DFT results

At the PBEsol level, the (10-10) surface of Au2CuSn3 (P-3m1) (7.4 Å film) shows a surface formation energy of 0.82 J m⁻².

According to r2SCAN, the (10-11) surface plane of TiO2 (titania) (P6222) (3.9 Å slab) has a surface formation energy of 0.59 J m⁻². In the lab, TiO2 (rutile, P42/mnm) shows a mean surface energy of 2.2 J/m² (surface enthalpy).